Computed values

DFT (PBEsol) predicts that Pd-site Ag (Ag_{Pd}) (site 1 of 2) in Sr₈Pd₅Au intermetallic [I4̄] (10% Ag) has a near-Fermi-level density of states (DOS, window half-width ≈ 0.4 eV) of 0.491 states/eV per atom. DFT (PBEsol) gives the strontium iridium silicide SrIrSi [P2₁3] a near-Fermi-level density of states (DOS, window half-width ≈ 0.4 eV) of 0.595 states/eV per atom, a VRH shear modulus G of 17.11 GPa, a Young's modulus E in the Hill approximation of 48.28 GPa, an elastic stiffness c11 of 105.3 GPa, an elastic stiffness c12 of 82.97 GPa and an elastic stiffness c44 of 22.78 GPa.